Calculated properties

| crystal | symmetry | functional | d$_{avg}$ (Zr site to first-shell neighbours) [Å] |
|---|---|---|---|
| Zr$_{3}$Ni$_{2}$Si$_{3}$Ge | Cm, monoclinic | r2SCAN | 2.923 |
| Zr3Nb2C4 | C2/m | r2SCAN | 2.342 |